Computed values

Si at the Σ5 (001) twist GB in fcc Ir, one segregated atom for every 0.74 nm² of boundary by r²SCAN (remark: not checked against measurements) => solute segregation energy at the fracture surface, lowest-energy site of both surfaces, relative to a substitutional site in bulk Ir (negative means attraction to the surface) -2.02 eV